Relaxed structures from a DFT study of an In vacancy near the interface of pseudomorphic In0.5Ga0.5As on InP(001)

They can include metastable forms and reference structures, such as a clean host or a free molecule. Learned potentials proposed many of the starting structures, and made any amorphous part.

A periodic cell (As112Ga48In143P80, charge -1, net moment 2 μB), relaxed in HSE06:
383
Lattice="11.8138 11.8138 0 -11.8138 11.8138 0 0 0 35.5036" pbc="T T T"
As -1.535 1.57 0.755
As 1.534 4.338 0.755
As -7.442 7.478 0.764
As -1.535 7.472 0.757
As 4.371 7.472 0.756
As -4.373 10.244 0.764
As 1.534 10.242 0.755
As 7.443 10.249 0.756
As -7.443 13.382 0.757
As -1.535 13.373 0.765
As 4.372 13.384 0.756
As -4.373 16.151 0.756
As 1.535 16.163 0.765
As 7.442 16.153 0.757
As -1.535 19.294 0.755
As 1.535 22.064 0.757
In 0.001 0.006 2.197
Ga -2.952 2.955 2.246
Ga 2.952 2.953 2.246
In -5.904 5.906 2.2
In -0.002 5.902 2.197
In 5.905 5.904 2.197
Ga -8.861 8.868 2.249
Ga -2.953 8.853 2.249
Ga 2.95 8.856 2.245
Ga 8.863 8.866 2.245
In -5.91 11.816 2.2
In -0.004 11.797 2.204
In 5.908 11.818 2.197
Ga -2.954 14.767 2.245
Ga 2.954 14.769 2.245
In 0.003 17.739 2.204
As -1.595 4.449 3.692
As 4.308 4.451 3.69
As -4.304 7.354 3.697
As 1.597 7.353 3.69
As -1.591 10.333 3.705
As -7.51 10.369 3.697
As 4.309 10.359 3.681
As 10.217 10.369 3.69
As -10.219 13.273 3.693
As -4.31 13.265 3.692
As 1.594 13.264 3.681
As 7.505 13.271 3.69
As -1.594 16.272 3.681
As 4.309 16.271 3.692
As -4.309 19.177 3.681
As 1.59 19.203 3.706
In -5.907 8.861 5.135
In 5.907 8.861 5.133
In -5.907 14.77 5.145
In 0 14.768 5.13
In 5.906 14.766 5.145
In 0 2.954 5.157
Ga -2.95 5.894 5.196
Ga 2.95 5.901 5.188
In -0.006 8.817 5.171
Ga -8.865 11.828 5.196
Ga -2.95 11.805 5.177
Ga 2.945 11.805 5.171
Ga 8.863 11.82 5.188
Ga -2.945 17.731 5.171
Ga 2.949 17.731 5.177
In 0.005 20.719 5.172
As -4.325 4.42 6.642
As 1.595 4.412 6.642
As 4.327 7.388 6.62
As -4.312 10.315 6.625
As 1.584 10.314 6.623
As 7.486 10.334 6.62
As -7.49 13.302 6.642
As -1.578 13.293 6.617
As 4.308 13.294 6.615
As 10.219 13.31 6.642
As -4.308 16.242 6.614
As 1.578 16.242 6.617
As -1.585 19.222 6.624
As 4.312 19.221 6.625
As -1.566 7.323 6.683
As -10.249 10.4 6.684
Ga 2.971 2.97 8.14
Ga -2.947 8.836 8.1
Ga 2.94 8.832 8.102
Ga -8.867 8.886 8.1
Ga 8.874 8.89 8.102
In -5.894 11.81 8.092
In 0 11.802 8.089
In 5.883 11.803 8.088
Ga -2.944 14.768 8.086
Ga 2.944 14.768 8.087
Ga 8.842 14.75 8.139
In -5.883 17.733 8.088
In -0.001 17.734 8.089
In 5.893 17.725 8.092
In -0.007 0.107 8.206
In 0.007 5.803 8.204
As 4.353 4.457 9.557
As 1.614 7.343 9.581
As -4.315 7.365 9.561
As -1.584 10.32 9.556
As 4.3 10.321 9.554
As -7.5 10.357 9.561
As 10.2 10.379 9.582
As -4.299 13.288 9.552
As 1.588 13.285 9.553
As 7.461 13.265 9.558
As 4.299 16.247 9.552
As -1.588 16.25 9.553
As -4.3 19.214 9.554
As 1.583 19.216 9.556
As 1.58 1.621 9.691
As -1.583 4.293 9.686
Ga -2.961 5.862 11.04
In -0.001 8.821 11.019
In -5.908 8.861 11.024
In 5.906 8.861 11.025
Ga -2.944 11.803 11.017
Ga 2.945 11.803 11.025
Ga -8.855 11.861 11.039
In -5.897 14.765 11.017
In 0 14.768 11.019
In 5.896 14.77 11.017
Ga -2.946 17.733 11.025
Ga 2.943 17.732 11.017
In 0 20.714 11.019
Ga 2.926 5.822 11.091
Ga 8.888 11.899 11.093
As -1.47 1.74 12.19
As 1.47 4.167 12.19
As -4.355 4.433 12.506
As -1.571 7.328 12.488
As 4.324 7.362 12.479
As -4.305 10.329 12.486
As 1.579 10.324 12.483
As -10.244 10.394 12.488
As 7.489 10.359 12.48
As -7.459 13.288 12.505
As -1.58 13.278 12.486
As 4.313 13.278 12.486
As -4.314 16.257 12.486
As 1.579 16.257 12.486
As -1.579 19.212 12.483
As 4.304 19.206 12.487
In -0.074 0.178 13.81
Ga 2.906 3.014 13.837
In 0.072 5.728 13.809
Ga 8.907 14.705 13.838
Ga -2.934 8.829 13.922
Ga 2.951 8.83 13.927
Ga -8.88 8.893 13.922
Ga 8.862 8.891 13.928
Ga -2.948 14.77 13.93
Ga 2.947 14.765 13.93
In 5.913 5.916 13.976
In -5.887 11.807 13.972
In 0.003 11.8 13.97
In 5.9 11.805 13.976
In -0.004 17.735 13.97
In 5.886 17.728 13.972
As 1.574 7.325 15.34
As 10.238 10.396 15.341
As -1.597 4.385 15.359
As 4.3 4.403 15.385
As -4.312 7.401 15.414
As -7.503 10.321 15.414
As -1.594 10.298 15.414
As 4.296 10.301 15.415
As -10.218 13.335 15.359
As -4.297 13.312 15.421
As 1.593 13.308 15.418
As 7.513 13.318 15.386
As -1.594 16.227 15.418
As 4.296 16.223 15.421
As -4.298 19.234 15.415
As 1.593 19.237 15.414
Ga -2.933 5.884 16.819
Ga 2.953 5.898 16.83
Ga -8.881 11.837 16.82
Ga 8.86 11.822 16.83
In 0 2.954 16.865
In 0.011 8.803 16.856
In -5.907 8.861 16.899
In 5.906 8.861 16.905
Ga -2.945 11.806 16.856
Ga 2.95 11.803 16.856
In -5.919 14.772 16.884
In 0 14.768 16.905
In 5.918 14.764 16.884
Ga -2.951 17.732 16.856
Ga 2.944 17.729 16.856
In -0.012 20.731 16.857
As -4.364 4.519 18.325
As 1.532 4.516 18.324
As -1.536 7.277 18.326
As 4.365 7.286 18.329
As -10.279 10.444 18.326
As -4.372 10.427 18.34
As 1.525 10.396 18.315
As 7.447 10.435 18.329
As -7.45 13.203 18.325
As -1.532 13.196 18.342
As 4.375 13.199 18.329
As 10.281 13.205 18.324
As -4.376 16.336 18.329
As 1.532 16.339 18.342
As -1.526 19.139 18.316
As 4.371 19.108 18.34
In -0.004 0.008 19.93
In -2.95 2.951 19.884
In 2.949 2.957 19.884
In -5.9 5.902 19.929
In 0.004 5.9 19.93
In 5.903 5.906 19.933
In -8.866 8.87 19.883
In -2.949 8.851 19.883
In 2.953 8.855 19.888
In 8.86 8.867 19.888
In -5.914 11.819 19.929
In 0.004 11.795 19.927
In 5.91 11.815 19.933
In -2.958 14.77 19.887
In 2.957 14.765 19.887
In -0.005 17.74 19.927
P 1.47 1.5 21.393
P -1.471 4.408 21.393
P -4.435 7.402 21.391
P 1.47 7.401 21.393
P 7.377 7.406 21.389
P -7.38 10.319 21.391
P -1.472 10.31 21.392
P 4.436 10.315 21.389
P -4.439 13.312 21.391
P 1.471 13.303 21.384
P 7.379 13.313 21.393
P -7.38 16.222 21.393
P -1.472 16.232 21.384
P 4.439 16.223 21.391
P 1.471 19.226 21.392
P -1.47 22.134 21.393
In -2.952 5.905 22.848
In 2.953 5.906 22.849
In -8.862 11.816 22.848
In -2.955 11.813 22.843
In 2.954 11.813 22.846
In 8.86 11.815 22.849
In -2.955 17.723 22.846
In 2.954 17.723 22.843
In 0 2.954 22.886
In -5.907 8.861 22.88
In 0 8.857 22.886
In 5.906 8.861 22.884
In -5.909 14.768 22.885
In 0 14.768 22.872
In 5.908 14.767 22.885
In -0.001 20.678 22.886
P -4.425 4.437 24.346
P 1.481 4.437 24.348
P -1.482 7.376 24.346
P 4.425 7.377 24.345
P -10.332 10.346 24.346
P -4.426 10.344 24.342
P 1.482 10.344 24.344
P 7.388 10.344 24.345
P -7.389 13.284 24.346
P -1.482 13.285 24.338
P 4.424 13.283 24.344
P 10.332 13.284 24.348
P 1.481 16.25 24.337
P -4.425 16.252 24.344
P -1.483 19.191 24.344
P 4.425 19.191 24.342
In -0.001 0 25.82
In -2.954 2.954 25.82
In 2.953 2.954 25.82
In -5.908 5.908 25.817
In 0 5.907 25.82
In 5.907 5.908 25.819
In -8.86 8.86 25.817
In -2.954 8.861 25.817
In 2.953 8.861 25.818
In 8.86 8.86 25.818
In -5.907 11.814 25.817
In -0.001 11.816 25.815
In 5.906 11.814 25.819
In -2.952 14.767 25.815
In 2.952 14.768 25.815
In 0 17.719 25.815
P 1.476 1.477 27.297
P -1.476 4.431 27.297
P 4.432 4.431 27.297
P -4.432 7.385 27.295
P 1.475 7.385 27.297
P 7.382 7.384 27.297
P -7.382 10.337 27.295
P -1.476 10.339 27.294
P 4.43 10.338 27.297
P 10.338 10.336 27.297
P -4.43 13.291 27.294
P 1.474 13.292 27.294
P 7.381 13.291 27.297
P -1.475 16.244 27.294
P 4.43 16.244 27.294
P 1.475 19.196 27.294
In 0 2.954 28.77
In -2.955 5.908 28.77
In 2.954 5.908 28.771
In -5.907 8.861 28.77
In -0.001 8.863 28.77
In 5.906 8.861 28.771
In -8.86 11.813 28.77
In -2.953 11.815 28.77
In 2.952 11.815 28.771
In 8.859 11.814 28.771
In -5.905 14.767 28.77
In 0 14.768 28.77
In 5.905 14.768 28.77
In -2.953 17.72 28.771
In 2.952 17.721 28.77
In 0 20.672 28.77
P -1.483 1.484 30.246
P -4.427 4.424 30.246
P 1.482 4.424 30.246
P -7.389 7.391 30.246
P -1.483 7.392 30.246
P 4.425 7.391 30.248
P -10.332 10.329 30.246
P -4.425 10.331 30.246
P 1.481 10.333 30.249
P 7.388 10.33 30.248
P -7.388 13.297 30.246
P -1.482 13.298 30.248
P 4.423 13.299 30.248
P -4.424 16.237 30.248
P 1.481 16.237 30.248
P -1.481 19.203 30.249
In 0 0 31.702
In -2.954 2.954 31.739
In 2.954 2.954 31.739
In -5.908 5.908 31.704
In -0.001 5.908 31.702
In 5.907 5.907 31.705
In -8.86 8.861 31.741
In -2.955 8.861 31.741
In 2.953 8.862 31.741
In 8.86 8.86 31.741
In -5.907 11.814 31.704
In -0.001 11.816 31.708
In 5.906 11.814 31.705
In -2.953 14.767 31.744
In 2.952 14.768 31.744
In 0 17.719 31.708
P -1.471 4.452 33.198
P 4.436 4.451 33.199
P -4.438 7.364 33.2
P 1.47 7.362 33.198
P -7.377 10.358 33.2
P -1.473 10.358 33.201
P 4.435 10.359 33.201
P 10.343 10.359 33.198
P -10.343 13.27 33.197
P -4.436 13.268 33.201
P 1.469 13.272 33.205
P 7.377 13.271 33.199
P -1.47 16.263 33.205
P 4.435 16.267 33.201
P -4.436 19.177 33.201
P 1.472 19.177 33.201
In 0 2.954 34.654
In -2.954 5.907 34.701
In 2.952 5.906 34.701
In -5.907 8.861 34.66
In -0.002 8.858 34.655
In 5.907 8.861 34.658
In -8.86 11.815 34.701
In -2.956 11.812 34.705
In 2.953 11.814 34.705
In 8.861 11.816 34.701
In -5.908 14.767 34.655
In 0 14.768 34.668
In 5.907 14.769 34.655
In -2.953 17.722 34.705
In 2.955 17.724 34.705
In 0.001 20.677 34.655

A periodic cell (As112Ga48In143P80, charge -2, net moment 1 μB), relaxed in HSE06:
383
Lattice="11.8138 11.8138 0 -11.8138 11.8138 0 0 0 35.5036" pbc="T T T"
As -1.539 1.578 0.758
As 1.53 4.347 0.758
As -7.449 7.486 0.761
As -1.538 7.48 0.758
As 4.37 7.48 0.756
As -4.379 10.256 0.76
As 1.533 10.251 0.756
As 7.44 10.256 0.758
As -7.447 13.39 0.756
As -1.538 13.386 0.76
As 4.37 13.39 0.758
As -4.376 16.161 0.756
As 1.531 16.168 0.763
As 7.439 16.16 0.759
As -1.538 19.3 0.757
As 1.529 22.072 0.758
In -0.003 0.014 2.205
In -5.911 5.915 2.2
In -0.007 5.91 2.206
In 5.902 5.913 2.204
Ga -2.959 8.867 2.246
Ga 2.95 8.864 2.249
In -5.916 11.824 2.204
In -0.005 11.813 2.203
In 5.909 11.826 2.203
Ga -2.958 14.776 2.246
Ga 2.952 14.778 2.249
In 0 17.744 2.207
Ga -2.953 2.966 2.255
Ga 2.949 2.961 2.25
Ga -8.867 8.877 2.252
Ga 8.862 8.875 2.252
As -1.599 4.46 3.7
As 4.302 4.462 3.692
As -4.314 7.37 3.686
As 1.595 7.365 3.689
As -7.517 10.377 3.698
As -1.597 10.355 3.693
As 4.31 10.365 3.684
As 10.212 10.38 3.696
As -10.224 13.285 3.694
As -4.316 13.279 3.69
As 1.597 13.271 3.684
As 7.504 13.28 3.693
As -1.596 16.276 3.683
As 4.306 16.277 3.691
As -4.31 19.185 3.685
As 1.586 19.208 3.705
In -5.913 8.87 5.137
In 5.909 8.872 5.146
In -5.917 14.777 5.149
In 0.001 14.773 5.135
In 0.002 2.965 5.173
Ga -2.962 5.918 5.193
Ga 2.937 5.907 5.197
In -0.009 8.843 5.16
Ga -8.874 11.836 5.199
Ga -2.957 11.817 5.175
Ga 2.952 11.814 5.182
Ga 8.869 11.843 5.204
In 5.912 14.783 5.152
Ga -2.948 17.735 5.177
Ga 2.947 17.738 5.179
In 0.002 20.724 5.175
As -4.322 4.433 6.634
As -1.575 7.366 6.649
As 4.324 7.396 6.621
As -4.326 10.337 6.621
As 1.587 10.322 6.623
As 7.491 10.344 6.627
As -7.507 13.317 6.646
As -1.58 13.298 6.618
As 4.323 13.298 6.622
As -4.314 16.247 6.618
As 1.582 16.245 6.621
As -1.585 19.224 6.627
As 4.307 19.228 6.625
As 1.563 4.455 6.656
As -10.257 10.407 6.686
As 10.202 13.345 6.655
Ga 2.944 2.998 8.133
In -5.91 5.924 8.086
In 5.919 5.921 8.094
Ga -2.96 8.847 8.085
Ga 2.935 8.834 8.112
Ga -8.872 8.892 8.1
Ga 8.874 8.894 8.11
In -5.912 11.821 8.094
In 0 11.804 8.092
In 5.915 11.831 8.115
Ga -2.949 14.77 8.088
Ga 2.957 14.772 8.092
In 0.001 17.735 8.093
In -0.034 0.114 8.197
Ga -2.903 3.063 8.192
In -0.108 5.807 8.214
As 4.311 10.33 9.549
As 4.34 4.459 9.562
As 1.591 7.332 9.55
As -4.305 7.372 9.554
As -1.583 10.318 9.552
As -7.505 10.356 9.568
As 10.2 10.376 9.591
As -4.304 13.289 9.553
As 1.594 13.286 9.552
As 7.517 13.293 9.556
As -1.589 16.249 9.554
As 4.32 16.245 9.554
As -4.305 19.213 9.556
As 1.588 19.212 9.56
As 1.587 1.592 9.674
As -1.415 4.195 9.781
Ga -2.884 5.808 10.922
In 0.006 8.81 11.014
In -5.899 8.852 11.011
In 5.901 8.86 11.032
Ga -2.944 11.798 11.012
Ga 2.956 11.803 11.026
In -5.909 14.762 11.016
In 0.004 14.766 11.019
In 5.931 14.765 11.019
Ga -2.95 17.731 11.027
Ga 2.959 17.726 11.014
In 0.006 20.713 11.023
Ga 2.89 5.821 11.089
Ga -8.862 11.849 11.055
Ga 8.912 11.91 11.126
As -1.394 1.685 12.233
As 1.454 4.146 12.19
As -4.296 4.428 12.475
As -1.577 7.311 12.458
As 4.311 7.354 12.472
As -4.303 10.323 12.484
As 1.583 10.322 12.478
As 7.493 10.349 12.482
As -10.243 10.377 12.513
As -7.465 13.285 12.513
As -1.58 13.276 12.484
As 4.327 13.279 12.482
As -4.32 16.252 12.485
As 1.587 16.253 12.485
As -1.579 19.206 12.485
As 4.325 19.191 12.487
Ga 2.889 3.012 13.84
In 0.066 5.725 13.791
Ga 8.941 14.67 13.818
In -0.105 0.118 13.864
Ga -2.922 8.811 13.902
Ga 2.949 8.826 13.926
Ga -8.867 8.874 13.918
Ga 8.854 8.876 13.935
Ga -2.951 14.765 13.927
Ga 2.96 14.759 13.926
In 5.927 17.697 13.943
In 5.896 5.907 13.972
In -5.887 11.799 13.967
In 0.006 11.794 13.963
In 5.908 11.799 13.976
In 0 17.729 13.967
As 1.571 7.317 15.336
As -1.59 4.373 15.355
As 4.295 4.39 15.392
As -4.3 7.388 15.405
As -7.497 10.309 15.416
As -1.593 10.289 15.405
As 4.298 10.297 15.414
As 10.23 10.34 15.388
As -10.217 13.307 15.366
As -4.297 13.304 15.42
As 1.598 13.303 15.414
As 7.524 13.308 15.386
As -1.593 16.221 15.417
As 4.316 16.217 15.411
As -4.308 19.215 15.416
As 1.602 19.223 15.416
Ga -2.924 5.871 16.81
Ga 2.949 5.893 16.826
In 0.013 8.798 16.849
Ga -8.877 11.828 16.822
Ga -2.941 11.796 16.849
Ga 8.856 11.807 16.836
Ga 2.959 17.716 16.848
In 0.006 2.941 16.857
In -5.896 8.846 16.89
In 5.904 8.853 16.902
Ga 2.952 11.797 16.853
In 5.927 14.75 16.878
In -5.919 14.762 16.884
In 0.004 14.761 16.901
Ga -2.954 17.72 16.856
In -0.004 20.695 16.881
As -4.36 4.511 18.322
As 1.533 4.507 18.325
As -1.533 7.27 18.323
As 4.363 7.28 18.331
As -10.274 10.431 18.332
As -4.367 10.418 18.337
As 1.525 10.391 18.315
As 7.442 10.423 18.338
As -7.445 13.192 18.331
As -1.53 13.189 18.34
As 4.377 13.193 18.33
As 10.283 13.195 18.324
As -4.376 16.325 18.334
As 1.538 16.331 18.34
As -1.529 19.113 18.332
As 4.378 19.1 18.339
In 2.951 2.95 19.881
In -5.895 5.894 19.926
In 0.005 5.893 19.926
In 5.902 5.9 19.931
In -2.944 8.844 19.879
In 2.952 8.849 19.886
In -8.859 8.86 19.883
In -5.908 11.809 19.929
In 0.006 11.789 19.924
In 5.907 11.808 19.935
In 11.811 11.813 19.927
In -2.954 14.761 19.887
In 2.96 14.758 19.886
In 8.866 14.757 19.879
In 0 17.722 19.933
In -2.954 20.671 19.89
P 1.471 1.493 21.393
P -1.471 4.403 21.393
P -4.432 7.397 21.392
P 1.469 7.396 21.394
P 7.375 7.398 21.393
P -7.376 10.312 21.394
P -1.471 10.305 21.392
P 4.433 10.31 21.393
P -4.436 13.305 21.394
P 1.471 13.298 21.386
P 7.379 13.308 21.393
P -7.379 16.217 21.395
P -1.47 16.22 21.392
P 4.44 16.218 21.392
P 1.474 19.217 21.394
P -1.47 22.127 21.395
In -2.951 5.9 22.846
In 2.953 5.902 22.848
In -8.86 11.811 22.846
In -2.952 11.807 22.845
In 2.953 11.808 22.848
In 8.861 11.811 22.847
In -2.954 17.717 22.847
In 2.957 17.717 22.844
In 0.001 2.949 22.883
In -5.904 8.855 22.881
In 0.001 8.853 22.885
In 5.906 8.856 22.884
In -5.907 14.763 22.884
In 0.002 14.759 22.877
In 5.909 14.762 22.884
In 0.001 20.672 22.884
P -4.425 4.435 24.347
P 1.481 4.434 24.348
P -1.483 7.373 24.348
P 4.424 7.374 24.347
P -10.331 10.342 24.347
P -4.425 10.34 24.346
P 1.48 10.34 24.347
P 7.387 10.342 24.346
P -7.389 13.281 24.347
P -1.482 13.28 24.343
P 4.424 13.281 24.346
P 10.331 13.281 24.347
P -4.425 16.248 24.346
P 1.482 16.246 24.341
P -1.482 19.188 24.345
P 4.426 19.188 24.345
In 0 -0.001 25.819
In -2.953 2.952 25.819
In 2.954 2.952 25.818
In -5.907 5.905 25.819
In 0 5.905 25.82
In 5.907 5.905 25.819
In -8.859 8.859 25.817
In -2.953 8.858 25.819
In 2.953 8.859 25.819
In 8.86 8.859 25.817
In -5.906 11.812 25.818
In 0 11.812 25.818
In 5.906 11.812 25.819
In -2.952 14.765 25.817
In 2.953 14.766 25.817
In 0.001 17.718 25.815
P 1.474 1.477 27.297
P -1.477 4.43 27.298
P 4.431 4.43 27.297
P -4.433 7.384 27.297
P 1.474 7.384 27.298
P 7.381 7.384 27.297
P -7.383 10.337 27.297
P -1.477 10.337 27.297
P 4.43 10.338 27.298
P 10.337 10.337 27.296
P -4.431 13.29 27.296
P 1.474 13.291 27.297
P 7.38 13.291 27.297
P -1.476 16.244 27.295
P 4.429 16.244 27.296
P 1.474 19.196 27.295
In -0.001 2.954 28.771
In -2.955 5.908 28.773
In 2.953 5.908 28.773
In -5.908 8.861 28.772
In -0.001 8.862 28.773
In 5.906 8.861 28.771
In -8.861 11.815 28.771
In -2.954 11.815 28.773
In 2.952 11.816 28.773
In 8.859 11.815 28.771
In -5.907 14.768 28.771
In -0.001 14.768 28.772
In 5.905 14.768 28.772
In -2.953 17.722 28.771
In 2.952 17.722 28.772
In -0.001 20.674 28.77
P -1.484 1.486 30.247
P -4.428 4.426 30.248
P 1.48 4.426 30.247
P -7.391 7.393 30.247
P -1.484 7.394 30.248
P 4.423 7.394 30.248
P -10.334 10.332 30.246
P -4.427 10.333 30.248
P 1.48 10.334 30.25
P 7.386 10.333 30.247
P -7.39 13.3 30.247
P -1.483 13.301 30.248
P 4.422 13.301 30.249
P -4.426 16.24 30.247
P 1.48 16.24 30.248
P -1.483 19.207 30.247
In -0.001 0.004 31.705
In -2.955 2.957 31.743
In 2.952 2.957 31.742
In -5.909 5.911 31.707
In -0.002 5.91 31.707
In 5.906 5.911 31.707
In -8.862 8.864 31.742
In -2.956 8.864 31.745
In 2.952 8.864 31.744
In 8.859 8.864 31.743
In -5.909 11.817 31.707
In -0.002 11.819 31.71
In 5.905 11.818 31.707
In -2.954 14.772 31.744
In 2.951 14.772 31.745
In -0.002 17.724 31.707
P -1.474 4.456 33.2
P 4.434 4.456 33.199
P -4.44 7.368 33.202
P 1.468 7.367 33.2
P -7.381 10.363 33.2
P -1.474 10.363 33.202
P 4.434 10.363 33.202
P 10.34 10.364 33.199
P -10.346 13.275 33.199
P -4.439 13.275 33.2
P 1.468 13.277 33.205
P 7.375 13.275 33.2
P -1.473 16.27 33.202
P 4.433 16.272 33.202
P -4.438 19.182 33.2
P 1.468 19.183 33.2
In -0.002 2.959 34.66
In -2.956 5.913 34.706
In 2.95 5.911 34.706
In -5.911 8.867 34.661
In -0.003 8.864 34.66
In 5.906 8.867 34.661
In -8.863 11.821 34.704
In -2.958 11.82 34.706
In 2.952 11.82 34.707
In 8.86 11.822 34.706
In -5.91 14.773 34.659
In -0.002 14.776 34.666
In 5.906 14.774 34.66
In -2.955 17.729 34.707
In 2.951 17.729 34.707
In -0.001 20.683 34.659
